Simulation summary

* α-germanium(II) telluride in R3m, no. 160: DFT-HSE06 calculated minimum direct band gap 0.721 eV
* Cd3MgS2Te2 in P3m1, no. 156: PBE0 calculated minimum direct band gap 1.745 eV